At the r2SCAN+rVV10 level, the (100) face of Pt₂CoZr in I4/mmm, no. 139 (film thickness 3.9 Å) shows a workfunction of 4.53 eV. According to PBEsol, the (001) surface of TaNi6Cu5 in P2/m (6.1 Å film) has a workfunction of 4.89 eV.